Simulation summary

r²SCAN run on Mn₂Si₂Th (#139) finished: strain at the best match to Fe(001) that keeps its symmetry = 0.3 %, smallest cell that fits Fe(001) within 2% = 16 Å², strain at the best simple match to Fe(001) that keeps its symmetry = 0.3 %, strain at the best simple match to Fe(001) = 0.3 %